crystal  system  functional  Q_Bader of Cl (ground state) [e]  Bader atomic charge q(Cl) in the core-hole final state, hole charge counted [e]  ΔN_Bader of the adsorbate (core-hole state minus ground state, overestimates charge transfer)  max–min spread in initial-state Cl 2p3/2 chemical shifts among like atoms [eV]
β-Si3N4(0001) with 6.0 F and 6.0 NH per nm²  Cl atom (bonded to Zr; one of 4 alike) of intact adsorbed ZrCl4, coverage 0.67 per nm²  r2SCAN on r2SCAN+rVV10 geometries  -0.58  0.10  0.06  0.19